Task: estimate the r2SCAN+SOC result for Pb5SnSiC [#82] (remark: doubtful: it includes the strain energy of another functional's geometry).
Answer: energy relative to the composition-weighted average of SnPb5Si2 and SnPb5C2 in their I-4 forms 8.884 meV per atom